HSE06@PBE gives rhombohedral sodium tantalum nitride (NaTaN2) (R-3m, rhombohedral) (at 7.5 GPa) a calculated E_g (direct) of 3.200 eV. AM05+U gives EuRuIrGe2 (F222) a density of states within about 0.4 eV of the Fermi energy of 0.496 states/eV per atom, a spin polarization ratio near the Fermi energy of 13.72 % and a largest single-site spin moment (m_max) of 6.713 μ_B. GGA-PBEsol gives tetragonal NbVW2 intermetallic (P4/mmm, tetragonal) an elastic stiffness constant C13 of 184.0 GPa, an elastic stiffness constant C33 of 401.1 GPa, an elastic stiffness constant C44 of 59.04 GPa, a Drude plasma energy ħω_p averaged over directions of 7.853 eV, an ω_p (basal plane) of 7.949 eV and an intraband plasma frequency ω_p (E ∥ c) of 7.658 eV. GGA-PBEsol predicts that Ti3Sn (Pm-3m) has a lowest optical phonon frequency at Γ (imaginary shown as negative) of 165.0 cm⁻¹. SevenNet-0+D3(BJ) (machine-learned potential) gives BaRhAsO6 (P312) a ΔH_f of -1.52 eV atom⁻¹. r²SCAN predicts that rhombohedral barium lanthanum tin oxide (BaLa2SnO6) (R3, rhombohedral) has a lattice parameter a of 6.101 Å, a c-axis lattice parameter of 15.73 Å, a density of 6.188 g/cm³, a ⟨d_NN⟩ of 2.204 Å, a shortest O–neighbor distance in the first coordination shell of 2.092 Å and a longest O–X distance (X = first-shell neighbor) of 2.535 Å. HSE gives cubic NiIn2 intermetallic (Fm-3m, cubic) (remark: doubtful: it includes the strain energy of another functional's geometry) a ΔH_f of -0.19 eV atom⁻¹. optPBE-vdW gives orthorhombic NiAsSe (Pmn21, orthorhombic) a density of states within about 0.4 eV of the Fermi energy of 0.519 states/eV per atom. DFT-LDA predicts that tetragonal BTO (under biaxial strain of -1.6% in the (110) plane) has an average high-frequency dielectric constant of 6.235 and a mean long-wavelength refractive index of 2.497. Measurements on unstrained BaTiO3 (P4mm) find an electronic permittivity of 5.8 (square of refractive index) and a refractive index of 2.4 (average). HSE predicts that tetragonal tungsten digermanide (I4/mmm, tetragonal) (uniaxially strained by +0.75% along [100]) has a density of states within about 0.2 eV of the Fermi energy of 0.106 states/eV per atom, an elastic strain energy of 0.844 meV per atom and a uniaxial normal stress (compression negative) of 2.481 GPa. GGA-PBEsol predicts that monoclinic CsHF (C2/m, monoclinic) has a lowest optical phonon frequency at Γ (imaginary shown as negative) of 35.82 cm⁻¹, an average high-frequency dielectric constant of 2.204 and a mean long-wavelength refractive index of 1.484. r²SCAN+D3(BJ)-ATM predicts that monoclinic ZrTiZn10 intermetallic (C2/m, monoclinic) has a ΔH_f of -0.16 eV atom⁻¹.